Computed values

Within HSE, a neutral Ti vacancy (site 2 of 2) in Zr2Ti4MoN7 (P-1) (42-atom cell, from the pure elements) (remark: doubtful: it includes the strain energy of another functional's geometry) is found to have a formation enthalpy of 2.44 eV.
A neutral missing silicon atom (V(Si)) (site 4 of 6) in GeSi6C (#25) (32-atom cell, from the pure elements) was studied in SCAN (remark: doubtful: it includes the strain energy of another functional's geometry), where its formation enthalpy equals 2.86 eV.
Within MACE-MPA-0 (machine-learned potential), a neutral missing strontium atom (V(Sr)) in Sr2CaZn3Sn4 intermetallic (#115) (30-atom cell, from the pure elements) is found to have a formation enthalpy of 2.64 eV.
A neutral Al interstitial in Mn2Al3Si2 (Cm) (35-atom cell, from the pure elements) was studied in MACE-MPA-0 (machine-learned potential), where its formation enthalpy equals 0.92 eV.
Within GGA-PBEsol, a neutral missing palladium atom (V(Pd)) (next to 4 Pd and 8 Pt) in Pt2Pd3 intermetallic (#139) (25-atom cell, Pd-rich) is found to have a formation enthalpy of 1.27 eV.
A neutral missing nickel atom (V(Ni)) (next to 10 Ni and 2 Ti) in TiNi7 intermetallic (#225) (32-atom cell, Ti-rich) was studied in r²SCAN, where its formation enthalpy equals 1.49 eV.
Within MACE-MPA-0 (machine-learned potential), a neutral vanadium-on-aluminum antisite in V2CoAl intermetallic (#139) (32-atom cell, from the pure elements) is found to have a formation enthalpy of 1.09 eV.
Within HSE, a neutral Mo vacancy (next to 6 Se) in Mo2Se3Te (R3m) (24-atom cell, from the pure elements) (remark: doubtful: it includes the strain energy of another functional's geometry) is found to have a formation enthalpy of 5.95 eV.
A neutral nitrogen interstitial defect (N(i)) in TiPd8 intermetallic (#139) (27-atom cell, Pd-rich) was studied in SG4 (remark: doubtful: it includes the strain energy of another functional's geometry), where its formation enthalpy equals 0.50 eV.
A neutral platinum self-interstitial (Pt(i)) in Mg3Pt3Al2 intermetallic (#193) (32-atom cell, from the pure elements) was studied in HSE (remark: doubtful: it includes the strain energy of another functional's geometry), where its formation enthalpy equals -0.16 eV.
A neutral missing selenium atom (V(Se)) in BiKSSe (#160) (28-atom cell, from the pure elements) was studied in r²SCAN, where its formation enthalpy equals 2.35 eV.
Within r²SCAN+SOC, a neutral missing gallium atom (V(Ga)) in tantalum gallium antimonide (Ta6GaSb) (#200) (32-atom cell, from the pure elements) (remark: doubtful: it includes the strain energy of another functional's geometry) is found to have a formation enthalpy of 4.72 eV.
Within DFT-LDA, a neutral Co vacancy in NpCo2 (Fd-3m) (24-atom cell, Np-rich) (remark: doubtful: it includes the strain energy of another functional's geometry) is found to have a formation enthalpy of 1.26 eV.
Within optPBE-vdW, a neutral Na-on-Sb antisite in NaBa3SbO6 (R-3c) (44-atom cell, from the pure elements) (remark: doubtful: it includes the strain energy of another functional's geometry) is found to have a formation enthalpy of 7.51 eV.
A neutral Ni-on-Cu antisite (next to 8 Al, 3 Cu and 3 Ni) in CoNi2Cu3Al6 (Cmmm) (24-atom cell, from the pure elements) was studied in DFT-LDA (remark: doubtful: it includes the strain energy of another functional's geometry), where its formation enthalpy equals -0.87 eV.
A neutral nitrogen interstitial defect (N(i)) in iridium indium oxide (Ir2InO6) (#162) (27-atom cell, from the pure elements) was studied in HSE (remark: doubtful: it includes the strain energy of another functional's geometry), where its formation enthalpy equals 2.95 eV.
A neutral missing strontium atom (V(Sr)) (10-fold site) in strontium chromium oxide (Sr3Cr2O8) (#166) (26-atom cell, from the pure elements) was studied in r²SCAN (remark: doubtful), where its formation enthalpy equals 5.21 eV.
Within MACE-MPA-0 (machine-learned potential), a neutral boron interstitial defect (B(i)) in Sc2NO (#166) (28-atom cell, from the pure elements) is found to have a formation enthalpy of 4.15 eV.
Within r²SCAN, a neutral Mn-on-Ru antisite (next to 12 Mn, 1 Nb and 3 Ru) in NbMn8Ru3 (P3m1) (36-atom cell, from the pure elements) (remark: doubtful: the cells may be in different spin or electronic states, so their differences needn't come from the stated change) is found to have a formation enthalpy of -1.21 eV.
A neutral aluminum self-interstitial (Al(i)) in YAgAl intermetallic (#157) (54-atom cell, from the pure elements) was studied in HSE (remark: doubtful: it includes the strain energy of another functional's geometry), where its formation enthalpy equals 1.64 eV.
Within r²SCAN+rVV10, a neutral missing cobalt atom (V(Co)) in Mo2CoNi intermetallic (#123) (32-atom cell, from the pure elements) (remark: doubtful: it includes the strain energy of another functional's geometry) is found to have a formation enthalpy of 2.19 eV.
A neutral silicon self-interstitial (Si(i)) in platinum palladium silicide (Pt2PdSi4) (#166) (28-atom cell, from the pure elements) was studied in GGA-PBEsol, where its formation enthalpy equals 0.84 eV.
Within MACE-MPA-0 (machine-learned potential), a neutral missing chlorine atom (V(Cl)) in rubidium gold chloride (Rb2AuCl) (#166) (28-atom cell, from the pure elements) is found to have a formation enthalpy of 4.20 eV.
A neutral missing calcium atom (V(Ca)) in CaLaY2Ru intermetallic (#123) (30-atom cell, from the pure elements) was studied in HSE (remark: doubtful: it includes the strain energy of another functional's geometry), where its formation enthalpy equals 1.10 eV.
A neutral F vacancy in AgTeF6 (Fm-3m) (32-atom cell, from the pure elements) was studied in DFT-LDA (remark: doubtful: it includes the strain energy of another functional's geometry), where its formation enthalpy equals 2.39 eV.
A neutral iridium-on-cobalt antisite (Ir(Co)) in scandium iridium cobalt boride (ScIrCoB2) (#119) (25-atom cell, from the pure elements) was studied in GGA-PBEsol, where its formation enthalpy equals 0.21 eV.
Within HSE, a neutral P vacancy in Ti4P3 (I-43d) (28-atom cell, P-rich) (remark: doubtful: it includes the strain energy of another functional's geometry) is found to have a formation enthalpy of 2.86 eV.
Within HSE, a neutral missing tin atom (V(Sn)) in ScZnSn intermetallic (#62) (24-atom cell, from the pure elements) (remark: doubtful: it includes the strain energy of another functional's geometry) is found to have a formation enthalpy of 1.15 eV.
Within r²SCAN, a neutral missing tin atom (V(Sn)) in Mg7InSn2 intermetallic (#139) (30-atom cell, from the pure elements) is found to have a formation enthalpy of 2.15 eV.
A neutral missing palladium atom (V(Pd)) (next to 3 Au, 4 Pd and 5 Pt) in Pt3Pd4Au intermetallic (#12) (32-atom cell, from the pure elements) was studied in r²SCAN+SOC (remark: doubtful: it includes the strain energy of another functional's geometry), where its formation enthalpy equals 1.07 eV.
Within TM, a neutral hydrogen interstitial defect (H(i)) in yttrium ruthenium palladium silicide (YRuPdSi2) (#119) (25-atom cell, from the pure elements) (remark: doubtful: it includes the strain energy of another functional's geometry) is found to have a formation enthalpy of 0.19 eV.
Within HSE, a neutral mercury-on-zinc antisite (Hg(Zn)) (next to 2 S and 2 Se) in Zn3HgSSe3 (#1) (32-atom cell, from the pure elements) is found to have a formation enthalpy of 1.32 eV.